At the SevenNet-l3i5 (machine-learned potential) level, Ga₆WTa (No. 12) shows a lowest optical phonon at the zone centre (negative if imaginary) of 50.83 cm⁻¹.